PBEsol predicts that the (100) surface of SrScP [P4/nmm] (10.4 Å film) has a γ$_{surf}$ of 0.9 J/m².

LDA gives CsHgBrI$_{2}$ (001) [P2$_{1}$/m] (8.2 Å thick film) (remark: doubtful: it includes the strain energy of another functional's geometry) a γ$_{surf}$ of 0.1 J/m².